Calculated properties

When a neutral Ga vacancy (site 4 of 4) in Sr2Zn3Ga5 (P-4m2) (30-atom cell, from the pure elements) is calculated with HSE (remark: doubtful: it includes the strain energy of another functional's geometry), the ΔEf is 1.1 eV.

When a sheet of ZrNb2Te6 (C2/m) (1 layer) is calculated with HSEsol, the work function φ is 4.9 eV.

We ran GGA-PBEsol on RbLiSnF6 (P312) and found that its compression modulus is 25 GPa.

We ran HSE on Ag substituting for Cd in Cu2CdSiS4 (Pmn21) (1 in 4) and found that its theoretical largest eigenvalue gap in the neighborhood of the Fermi level is 2.406 eV and its theoretical gap between the highest occupied and lowest unoccupied levels is 0.000 eV. In the lab, undoped Cu2CdSiS4 (wurtz-stannite, Pmn21) shows a band gap of 2.45 eV (300 K, indirect).

We ran GGA-PBEsol on Ir5Ni2Pt3 (Cm) and found that its average DOS within approximately ±0.4 eV of the Fermi level is 1.355 states/eV per atom, its spin polarisation of the electronic states near the Fermi level is -5.51 %, its maximum local spin moment is 0.294 μ_B and its energy relative to the composition-weighted average of Ir4Ni and Pt4Ni in their R-3m forms is 49.18 meV/atom.

We ran r²SCAN on GeNb2Si2TaTi3 (Amm2) and found that its volume per atom is 16 Å^3/atom.

When substitutional arsenic on the ruthenium site in rutile O2Ru (1 of 8 replaced) is calculated with r²SCAN, the lattice parameter along the a axis is 4.471 Å, the c is 3.087 Å, the average distance from the dopant site to its 6 nearest neighbors is 1.884 Å and the change in average atomic volume is -1.047 %.

We ran r²SCAN on AlCrFeW (F-43m) (remark: without LO-TO splitting) and found that its highest phonon wavenumber at q = 0 (without LO–TO splitting) is 359 cm⁻¹.

When the (110) surface plane of NbPdTi2 (P4/mmm) (film thickness 9.0 Å) is calculated with GGA-PBEsol, the work function φ is 4.2 eV.

We ran HSE on the (101) surface plane of Ge3Mo4V (I4/mcm) (film thickness 6.5 Å) (remark: doubtful: it includes the strain energy of another functional's geometry) and found that its surface formation energy is 2.1 J/m².

When PtSi2Zr2 (P4/mbm) is calculated with GGA-PBEsol, the average DOS within approximately ±0.4 eV of the Fermi level is 0.446 states/eV per atom.

We ran WC on the (110) surface plane of GeTi3 (Cmcm) (film thickness 10.0 Å) (remark: doubtful: it includes the strain energy of another functional's geometry) and found that its surface formation energy is 2.2 J/m².

We ran HSE on a neutral fluorine self-interstitial in CdCs2F6Ni (Fm-3m) (30-atom supercell) (remark: not the ground state) and found that its theoretical largest eigenvalue gap in the neighborhood of the Fermi level is 3.879 eV, its theoretical gap between the highest occupied and lowest unoccupied levels is 0.795 eV, its total magnetic moment per cell is 7 μ_B and its maximum local spin moment is 1.873 μ_B.

When the (110) surface plane of C3Hf2Mo2 (C2/m) (film thickness 9.0 Å) is calculated with PBEsol+DMFT, the largest persistent d-electron local moment in the paramagnet is 0.195 μ_B, the instantaneous d-shell moment (maximum over sites) is 1.753 μ_B and the m*/m_band is 1.089.

We ran GGA-PBEsol on Mg2Pd9W (P4/mmm) and found that its theoretical band gap is 0.0 eV.

We ran HSE on Pt4Rh3Ru2 (C2/m) and found that its average DOS within approximately ±0.2 eV of the Fermi level is 0.867 states/eV per atom.

We ran HSE on the (11-20) surface plane of LuPo2Tl (R-3m) (film thickness 13.2 Å) and found that its EA is 3.1 eV.

When neutral interstitial boron in AgBa3Sr3Zn2 (P31m) (27-atom supercell) is calculated with r²SCAN, the average DOS within approximately ±0.4 eV of the Fermi level is 1.052 states/eV per atom.

When the (101) surface plane of Ta4W5 (I4/mmm) (film thickness 9.1 Å) is calculated with r²SCAN, the work function φ is 4.0 eV.

When the (10-10) surface plane of RhRu5 (R32) (film thickness 8.1 Å) is calculated with r²SCAN, the surface formation energy is 3.5 J/m².

We ran GGA-PBEsol on the (100) surface plane of Al5NbTi2 (I4/mmm) (film thickness 9.8 Å) and found that its average DOS within approximately ±0.2 eV of the Fermi level is 0.654 states/eV per atom.

When the (11-20) surface of Nb3V4Sn2 (P-3m1) (6.7 Å film) is calculated with HSE, the work function φ is 4.3 eV.

When the (110) surface plane of InPoRb (Cmcm) (film thickness 8.9 Å) is calculated with HSE03, the theoretical band gap is 0.6 eV.

When a thin (11-20)-oriented layer of Gd2O3 (about 7 Å thick, with scandium in place of the outermost gadolinium) is calculated with r²SCAN, the maximum local spin moment is 6.881 μ_B.